crystal  symmetry  system  functional  remark  result
layer of adsorbed NH2 on the Al/Cu-terminated (001) facet of η2-CuAl (lattice axes ordered b < c < a)  -  surface cell area 1.23 nm²  rev-vdW-DF2  the surface itself rearranges; at best metastable in rev-vdW-DF2; may be far too high, as forms that rebuild the surface were set aside  surface work function at 9.7 adsorbates/nm² 2.55 eV; q_Bader per adsorbate (average, 9.7 nm⁻²) -0.82 e
surface-fluorinated monoclinic HfO2(-111) (F coverage: 18.3 atoms/nm²)  -  reaction HfCl2* + F* + HCl(g) → HfCl3* + HF(g) at a top Hf atom (originally bonded to 6 F; already out on the surface, 6.3 Å from its lattice site), with surface reconstruction, 1.31 nm² surface cell  RPBE//r²SCAN+rVV10  not checked against measurements; the surface has many rebuilt forms, and lower ones may exist; the surface is metastable, as it has a lower form  energy change on ligand uptake 0.36 eV
amorphous indium zinc oxide with an atomic In:Zn ratio of 1:5  -  O atom (neighbours Zn at 1.94 Å (which has 4 O), Zn at 1.95 Å (4 O), Zn at 2.09 Å (5 O), In at 2.15 Å (5 O)), pristine, quenched model 4, 1 eV broadening, energies calibrated against the measured ZnO peak  r²SCAN with half a core hole  not checked against measurements; a learned potential made the glass  X-ray absorption cross-section σ at O K-edge peak 1 of 3 0.83 Mb; cross section at the 2nd of 3 maxima in the O K-edge NEXAFS 1.09 Mb; O K-edge XANES intensity at the top of peak 3 of 3 (as a cross section) 0.59 Mb
aqueous-phase oxidation of SiH2(SiH3)-SiH3 (a model cluster for silicon) by HO2⁻ at the Si-Si bond  -  1 extra explicit H2O, 1 M etchant, multistep oxidation  PBE0-D3(BJ)/SMD//B3LYP-D4  this method missed its lab check; with so few waters the separated reactants lie too high, so the etchant seems too reactive  Gibbs free energy of association of the separated reactants into the reactant complex at 25 °C 28.5 kJ/mol; G_rel of the 1st TS (forming Si–O bond, 25 °C, zero at separated reactants) 30.6 kJ/mol; G(intermediate) − G(separated reactants) with the bond still intact at 25 °C 10.4 kJ/mol; ΔG(TS2) vs. separated reactants (Si–O forming, Si–Si and O–O breaking, 25 °C) 28.7 kJ/mol; relative Gibbs energy of the post-reaction complex (25 °C, separated reactants as zero) -477.0 kJ/mol
H-saturated Ge(100)-(2×1) dimer surface, one H per dimer atom  -  reaction Ge-H* + Ti(OiPr)4 → Ge-Ti(OiPr)3* + iPrOH (ligand exchange on a hydrogen-ended surface), 1.28 nm² surface cell  r²SCAN+rVV10  crowded by its periodic images; the saddle may be that of another motion  transition-state interatomic distance of the H–O bond made in the reaction 1.04 Å; transition-state interatomic distance of the Ti–Ge bond made in the reaction 3.71 Å; d(Ge–H) at the TS (bond cleaved) 2.10 Å; d(Ti–O) at the TS (bond cleaved) 2.00 Å; lower bound on the TS imaginary frequency 36 cm-1
Ta2C  P-3m1  interstitial Os  r2SCAN  not checked against measurements; a lower, disordered structure isn't counted  heat of solution of Os from bulk osmium 7.34 eV
the reaction SiH3Cl* → SiH2Cl* + H* on Si-terminated tetragonal MoSi2(112) precovered with 8.1 Cl per nm²  -  1.24 nm² cell  rev-vdW-DF2  the layer has a lower arrangement that the search missed; the surface itself rearranges; the layer rearranges into a higher form than its reference, and a lower one may exist; may include a further rebuilding of the surface  Si-H bond length in the transition state (breaking bond) 1.87 Å; abs(ν_imag) at the TS, rigid slab 907 cm-1; total net Bader charge of the adsorbed species in the TS geometry -0.23 e; zero-point energy correction to the forward activation energy -0.09 eV
2H-MoSe2 (P63/mmc) with Si on 2.08% of the Se sites (6.7×10²⁰ cm⁻³)  -  bulk layered crystal, periodic array of neutral dopants, at the undoped r2SCAN+rVV10 lattice, no spin-orbit coupling  TASK on r²SCAN+rVV10 geometries  not checked against measurements  band velocity ratio to the undoped crystal, valence band, unfolded from the dopant superlattice, at the one-hole-per-dopant level 0.81; Bloch character retained by the unfolded valence band at the energy to which one hole per dopant would empty it 77 %; Si share of the valence band at the Fermi level for one hole per dopant 1.0 %; undoped-host share of the valence band on the replaced atom at the Fermi level for one hole per dopant 0.5 %